First-principles data

compound & space group & case & functional & remark & result \\
\hline
tetragonal GaCdAg6 & P4/mmm, No. 123 & - & DFT-HSE06 & doubtful: the cells may differ in a second way, such as a distortion that only some of them made, so their differences needn't come from the stated change & density of states within about 0.2 eV of the Fermi energy 0.267 states/eV per atom \\
orthorhombic In3Ag3Y2Gd & Amm2, No. 38 & (001) in-plane biaxial strain of -0.5% & DFT-PBEsol & - & density of states within about 0.2 eV of the Fermi energy 0.456 states/eV per atom; spin polarization P close to the Fermi level -6.57 %; maximum spin magnetic moment on a single atom 6.815 Bohr magnetons; energy relative to the unstrained structure 0.548 meV/atom; avg. in-plane stress (+ = tension) -0.686 GPa \\
cubic Ni3FeS4 & P-43m, No. 215 & - & DFT-r2SCAN & doubtful & density of states within about 0.2 eV of the Fermi energy 0.536 states/eV per atom; spin polarization P close to the Fermi level 64.04 %; shear modulus (VRH average) 26.52 GPa; VRH Young's modulus 68.66 GPa; elastic constant C11 110.0 GPa; elastic constant C12 28.46 GPa \\
hexagonal Os3YB2 & P6/mmm, No. 191 & - & BEEF-vdW & - & density of states within about 0.2 eV of the Fermi energy 0.570 states/eV per atom \\